[scalar-relativistic MP2] isolated neutral Cd–I diatomic system, lowest electronic state found, relative to the separated-atom limit (remark: not checked against measurements; less sure, as one determinant describes the pair poorly): interaction potential at an internuclear distance of 0.9 Å = 462.7 eV
[scalar-relativistic CCSD(T)] isolated neutral Fe–Ba diatomic system, lowest electronic state found, relative to the separated-atom limit (remark: not checked against measurements): interaction potential at an internuclear distance of 0.9 Å = 244.8 eV, interaction potential at an internuclear distance of 1 Å = 148.4 eV, interaction potential at an internuclear distance of 1.1 Å = 91.67 eV, interaction potential at an internuclear distance of 1.2 Å = 57.31 eV, interaction potential at an internuclear distance of 1.3 Å = 35.99 eV, interaction potential at an internuclear distance of 1.4 Å = 22.54 eV
[scalar-relativistic r2SCAN] isolated neutral Si–Pt diatomic system, lowest electronic state found, relative to the separated-atom limit (remark: not checked against measurements): interaction potential at an internuclear distance of 0.6 Å = 863.6 eV, interaction potential at an internuclear distance of 0.7 Å = 510.3 eV, interaction potential at an internuclear distance of 0.8 Å = 312.9 eV
[scalar-relativistic LDA] isolated neutral He–Pt diatomic system, lowest electronic state found, relative to the separated-atom limit (remark: not checked against measurements; lacks spin-orbit coupling, which matters here): interaction potential at an internuclear distance of 0.6 Å = 139.4 eV, interaction potential at an internuclear distance of 0.7 Å = 78.87 eV, interaction potential at an internuclear distance of 0.8 Å = 45.25 eV, interaction potential at an internuclear distance of 0.9 Å = 25.78 eV, interaction potential at an internuclear distance of 1 Å = 14.32 eV, interaction potential at an internuclear distance of 1.1 Å = 7.617 eV
[scalar-relativistic PBE0] an isolated pair of neutral Cl and Sr atoms, lowest electronic state found, relative to the separate atoms (remark: not checked against measurements): interaction potential at an internuclear distance of 0.2 Å = 11746.9 eV, interaction potential at an internuclear distance of 0.25 Å = 7188.2 eV, interaction potential at an internuclear distance of 0.3 Å = 4692.7 eV, interaction potential at an internuclear distance of 0.35 Å = 3247.6 eV, interaction potential at an internuclear distance of 0.4 Å = 2347.2 eV, interaction potential at an internuclear distance of 0.45 Å = 1700.6 eV
[scalar-relativistic r2SCAN] isolated neutral Mn–Se diatomic system, lowest electronic state found, relative to the separated-atom limit (remark: not checked against measurements): interaction potential at an internuclear distance of 1.2 Å = 42.11 eV, interaction potential at an internuclear distance of 1.3 Å = 25.92 eV, interaction potential at an internuclear distance of 1.4 Å = 15.31 eV, interaction potential at an internuclear distance of 1.5 Å = 8.308 eV, interaction potential at an internuclear distance of 1.6 Å = 3.686 eV, interaction potential at an internuclear distance of 1.8 Å = -1.226 eV
[scalar-relativistic CCSD(T)] isolated neutral Co–Ba diatomic system, lowest electronic state found, relative to the separated-atom limit (remark: not checked against measurements): interaction potential at an internuclear distance of 1 Å = 147.3 eV, interaction potential at an internuclear distance of 1.1 Å = 89.47 eV, interaction potential at an internuclear distance of 1.2 Å = 54.89 eV, interaction potential at an internuclear distance of 1.3 Å = 33.65 eV, interaction potential at an internuclear distance of 1.4 Å = 20.31 eV, interaction potential at an internuclear distance of 1.5 Å = 11.89 eV
[scalar-relativistic r2SCAN] isolated neutral F–Ba diatomic system, lowest electronic state found, relative to the separated-atom limit (remark: not checked against measurements): interaction potential at an internuclear distance of 1.8 Å = -4.951 eV
[scalar-relativistic LDA] isolated neutral N–Al diatomic system, lowest electronic state found, relative to the separated-atom limit (remark: not checked against measurements): interaction potential at an internuclear distance of 0.07 Å = 11764.7 eV, interaction potential at an internuclear distance of 0.1 Å = 6976.9 eV, interaction potential at an internuclear distance of 0.125 Å = 4897.1 eV, interaction potential at an internuclear distance of 0.15 Å = 3615.0 eV, interaction potential at an internuclear distance of 0.2 Å = 2188.2 eV, interaction potential at an internuclear distance of 0.25 Å = 1435.5 eV
[scalar-relativistic LDA] isolated neutral Cd–Sn diatomic system, lowest electronic state found, relative to the separated-atom limit (remark: not checked against measurements): interaction potential at an internuclear distance of 0.8 Å = 664.7 eV, interaction potential at an internuclear distance of 0.9 Å = 418.7 eV, interaction potential at an internuclear distance of 1 Å = 271.4 eV, interaction potential at an internuclear distance of 1.1 Å = 177.4 eV, interaction potential at an internuclear distance of 1.2 Å = 114.2 eV, interaction potential at an internuclear distance of 1.3 Å = 73.27 eV
[scalar-relativistic CCSD(T)] isolated neutral He–Mg diatomic system, lowest electronic state found, relative to the separated-atom limit (remark: not checked against measurements): interaction potential at an internuclear distance of 3.25 Å = 0.044 eV
[scalar-relativistic ωB97M-V] isolated neutral Ne–Ba diatomic system, lowest electronic state found, relative to the separated-atom limit (remark: not checked against measurements): interaction potential at an internuclear distance of 1.2 Å = 41.70 eV, interaction potential at an internuclear distance of 1.3 Å = 29.11 eV, interaction potential at an internuclear distance of 1.4 Å = 20.58 eV, interaction potential at an internuclear distance of 1.5 Å = 14.57 eV, interaction potential at an internuclear distance of 1.6 Å = 10.25 eV, interaction potential at an internuclear distance of 1.8 Å = 4.958 eV
[scalar-relativistic PBE0] isolated neutral S–K diatomic system, lowest electronic state found, relative to the separated-atom limit (remark: not checked against measurements): interaction potential at an internuclear distance of 1.6 Å = 7.031 eV, interaction potential at an internuclear distance of 1.8 Å = 2.311 eV, interaction potential at an internuclear distance of 2 Å = -0.281 eV, interaction potential at an internuclear distance of 2.2 Å = -1.621 eV
[scalar-relativistic r2SCAN] isolated neutral Pt–Pb diatomic system, lowest electronic state found, relative to the separated-atom limit (remark: not checked against measurements; lacks spin-orbit coupling, which matters here): interaction potential at an internuclear distance of 2 Å = -0.708 eV, interaction potential at an internuclear distance of 2.2 Å = -3.505 eV
[scalar-relativistic ωB97M-V] an isolated pair of neutral N and Xe atoms, lowest electronic state found, relative to the separate atoms (remark: not checked against measurements): interaction potential at an internuclear distance of 1.1 Å = 46.84 eV, interaction potential at an internuclear distance of 1.2 Å = 29.29 eV, interaction potential at an internuclear distance of 1.3 Å = 18.33 eV, interaction potential at an internuclear distance of 1.4 Å = 11.60 eV, interaction potential at an internuclear distance of 1.5 Å = 7.500 eV, interaction potential at an internuclear distance of 1.6 Å = 5.042 eV
[scalar-relativistic r2SCAN] isolated neutral Cd–W diatomic system, lowest electronic state found, relative to the separated-atom limit (remark: not checked against measurements; lacks spin-orbit coupling, which matters here): interaction potential at an internuclear distance of 1.1 Å = 167.9 eV, interaction potential at an internuclear distance of 1.2 Å = 109.4 eV, interaction potential at an internuclear distance of 1.3 Å = 72.38 eV, interaction potential at an internuclear distance of 1.4 Å = 48.52 eV, interaction potential at an internuclear distance of 1.5 Å = 32.81 eV, interaction potential at an internuclear distance of 1.6 Å = 22.14 eV
[scalar-relativistic LDA] isolated neutral Fe–Au diatomic system, lowest electronic state found, relative to the separated-atom limit (remark: not checked against measurements): interaction potential at an internuclear distance of 1.4 Å = 22.68 eV, interaction potential at an internuclear distance of 1.5 Å = 13.47 eV, interaction potential at an internuclear distance of 1.6 Å = 7.279 eV, interaction potential at an internuclear distance of 1.8 Å = 0.551 eV, interaction potential at an internuclear distance of 2 Å = -2.071 eV, interaction potential at an internuclear distance of 2.2 Å = -2.866 eV
[scalar-relativistic ωB97M-V] isolated neutral Si–Nb diatomic system, lowest electronic state found, relative to the separated-atom limit (remark: not checked against measurements): interaction potential at an internuclear distance of 1.1 Å = 68.37 eV, interaction potential at an internuclear distance of 1.2 Å = 43.03 eV, interaction potential at an internuclear distance of 1.3 Å = 26.90 eV, interaction potential at an internuclear distance of 1.4 Å = 16.56 eV, interaction potential at an internuclear distance of 1.5 Å = 9.818 eV, interaction potential at an internuclear distance of 1.6 Å = 5.182 eV
[scalar-relativistic r2SCAN] isolated neutral Mo–Ag diatomic system, lowest electronic state found, relative to the separated-atom limit (remark: not checked against measurements): interaction potential at an internuclear distance of 0.7 Å = 960.9 eV, interaction potential at an internuclear distance of 0.8 Å = 561.0 eV, interaction potential at an internuclear distance of 0.9 Å = 334.2 eV, interaction potential at an internuclear distance of 1 Å = 205.6 eV, interaction potential at an internuclear distance of 1.1 Å = 130.1 eV, interaction potential at an internuclear distance of 1.2 Å = 84.03 eV
[scalar-relativistic LDA] isolated neutral Rh–Ag diatomic system, lowest electronic state found, relative to the separated-atom limit (remark: not checked against measurements): interaction potential at an internuclear distance of 0.35 Å = 8340.9 eV, interaction potential at an internuclear distance of 0.4 Å = 5711.9 eV, interaction potential at an internuclear distance of 0.45 Å = 4080.5 eV, interaction potential at an internuclear distance of 0.5 Å = 3014.7 eV, interaction potential at an internuclear distance of 0.6 Å = 1717.5 eV, interaction potential at an internuclear distance of 0.7 Å = 984.9 eV
[scalar-relativistic r2SCAN] isolated neutral H–Br diatomic system, lowest electronic state found, relative to the separated-atom limit (remark: not checked against measurements): interaction potential at an internuclear distance of 0.05 Å = 6785.5 eV, interaction potential at an internuclear distance of 0.07 Å = 4251.7 eV, interaction potential at an internuclear distance of 0.1 Å = 2495.0 eV, interaction potential at an internuclear distance of 0.125 Å = 1740.7 eV, interaction potential at an internuclear distance of 0.15 Å = 1267.3 eV, interaction potential at an internuclear distance of 0.2 Å = 725.2 eV
[scalar-relativistic r2SCAN] isolated neutral Zn–Pt diatomic system, lowest electronic state found, relative to the separated-atom limit (remark: not checked against measurements; lacks spin-orbit coupling, which matters here): interaction potential at an internuclear distance of 1.6 Å = 8.710 eV, interaction potential at an internuclear distance of 1.8 Å = 1.628 eV, interaction potential at an internuclear distance of 2 Å = -0.931 eV, interaction potential at an internuclear distance of 2.2 Å = -1.599 eV
[scalar-relativistic ωB97M-V] an isolated pair of neutral N and Ne atoms, lowest electronic state found, relative to the separate atoms (remark: not checked against measurements): interaction potential at an internuclear distance of 1.3 Å = 5.706 eV, interaction potential at an internuclear distance of 1.4 Å = 4.615 eV, interaction potential at an internuclear distance of 1.5 Å = 3.910 eV, interaction potential at an internuclear distance of 1.6 Å = 2.787 eV, interaction potential at an internuclear distance of 1.8 Å = 1.294 eV, interaction potential at an internuclear distance of 2 Å = 0.585 eV
[scalar-relativistic PBE0] isolated neutral Rh–Xe diatomic system, lowest electronic state found, relative to the separated-atom limit (remark: not checked against measurements): interaction potential at an internuclear distance of 0.35 Å = 9046.6 eV, interaction potential at an internuclear distance of 0.4 Å = 6261.3 eV, interaction potential at an internuclear distance of 0.45 Å = 4533.3 eV, interaction potential at an internuclear distance of 0.5 Å = 3369.3 eV, interaction potential at an internuclear distance of 0.6 Å = 1916.4 eV, interaction potential at an internuclear distance of 0.7 Å = 1109.3 eV